Al7BN8 (Cm, monoclinic), Al-site Pd, an ordered alloy, on the 4b site with 4 N neighbours at a mean 1.90 Å
functional: HSE06
distance from the Pd atom to its nearest neighbour, N (charge -1): 2.10 Å
displacement of the Pd atom from the lattice site (charge -1): 0.27 Å
distance from the Pd atom to its nearest neighbour, N (charge -2): 2.09 Å
displacement of the Pd atom from the lattice site (charge -2): 0.47 Å
distance from the Pd atom to its nearest neighbour, N (charge -3): 2.08 Å
displacement of the Pd atom from the lattice site (charge -3): 0.61 Å

Al3N4Y (Cm, monoclinic), Al-site Pd, an ordered alloy, on the 2a site with 4 N neighbours at a mean 1.95 Å
functional: DD-RSH-CAM
distance from the Pd atom to its nearest neighbour, N (charge +3): 1.83 Å
displacement of the Pd atom from the lattice site (charge +3): 0.66 Å
distance from the Pd atom to its nearest neighbour, N (charge +2): 1.94 Å
displacement of the Pd atom from the lattice site (charge +2): 0.84 Å
distance from the Pd atom to its nearest neighbour, N (charge 0): 1.96 Å
displacement of the Pd atom from the lattice site (charge 0): 0.18 Å